Calculated properties

| Compound | Space group | Functional | Result |
|---|---|---|---|
| AcBr6CaK | P-31c | r2SCAN+rVV10 | DOS-weighted average of E − E_VBM over occupied Br 4p states -0.94 eV |
| Ir5RhTa6 | Immm | r2SCAN | principal component of the electric field gradient at the rhodium site 2.60 ×10²¹ V/m²; asymmetry parameter η of the Rh EFG tensor 0.06 |
| Ag2Cs2Te4V | C222 | r2SCAN+rVV10 | atomic volume 35.0 Å³/atom |
| Cr3InPt12 | P4/mmm | r2SCAN | ΔHf -0.36 eV/atom |
| AgLa2Si3 | Fmmm | r2SCAN | distance between nearest silicon atoms 2.37 Å; minimum silver–silicon bond distance d_min 2.47 Å; minimum lanthanum–silicon bond distance d_min 3.21 Å; minimum lanthanum–silver bond distance d_min 3.30 Å |
| Rb3S6Tl2U | C2/m | HSE06 | calculated Eg 0.00 eV |
| GaNiV | P-62m | r2SCAN | atomic volume 12.8 Å³/atom |
| H2I7Mn2 | P1 | r2SCAN+U+rVV10 | Mn 3d partial density of states at the Fermi level per eV per Mn atom 0.093; H 1s partial density of states at the Fermi level per eV per H atom 0.003; I 5p partial density of states at the Fermi level per eV per I atom 0.25 |